DFT results

Q: What does r2SCAN+rVV10//rev-vdW-DF2 give for Al(CH<sub>3</sub>CH(CH<sub>2</sub>)CH<sub>3</sub>)Cl<sub>2</sub>* → Al(CH<sub>3</sub>CH(CH<sub>2</sub>)CH<sub>3</sub>)Cl* + Cl* on the Al/Rh-terminated RhAl(110) surface (remark: this method puts whole depositions too far uphill)?
A: The ΔE<sub>rxn</sub> (species adsorbed separately) is -0.03 eV.